First-principles data

formula, symmetry, case, functional, remark, result
monoclinic ZrO₂, P2₁/c, barium at the zirconium position (Ba_Zr), r²SCAN, -, "closest barium–oxygen distance, charge state +2 2.38 Å; off-center displacement of Ba (charge state +2) 0.83 Å; closest barium–oxygen distance, charge state +1 2.37 Å; off-center displacement of Ba (charge state +1) 0.51 Å; closest barium–oxygen distance, charge state -1 2.38 Å; off-center displacement of Ba (charge state -1) 0.38 Å"
"MnP-type PdSi(010) with 8.0 O atoms per nm², deposited at random and annealed", -, "mean of 2 samples, 137 Å² surface cell", LAK + Boltzmann transport, the same calculation in r2SCAN missed its lab check on pure metals, "drift-momentum loss fraction 1 − p on electron scattering (specular = 0) 0.887; current-direction-averaged slope of film resistivity versus inverse thickness per surface, thick-film limit 20.08 μΩ cm nm; excess resistivity × film thickness per surface, thick-film limit, for current flow along [100] 15.03 μΩ cm nm; excess resistivity × film thickness per surface, thick-film limit, for current flow along [001] 25.14 μΩ cm nm"
"aqueous-phase hydrolysis of the Si–O linkage in Si(OSiH₃)₂(CH₃)-OSiH₃, a cluster mimicking a low-dielectric-constant organosilicate, with the assistance of H₃PO₄", -, "associative attack at 1 molar etchant, with 3 more water molecules included explicitly", LC-ωPBE-D3(BJ)/SMD//B3LYP-D4, this method missed its lab check, Gibbs free energy barrier at 25 °C (largest rise from the reactants or any preceding minimum) 101.6 kJ mol⁻¹; log10(k_Eyring/s⁻¹) per bond at 25 °C with 1 mol/L etchant -5.0
gaseous WO3⁺, -, "doublet, cation of: tungsten trioxide", ωB97X-D3(BJ), -, min. W-O distance (centre to ligand) 1.672 Å; longest centre–ligand distance r_max(W–O) 1.846 Å; smallest angle between two W–O bonds at the same W atom 103 deg; largest O–W–O bond angle 106 deg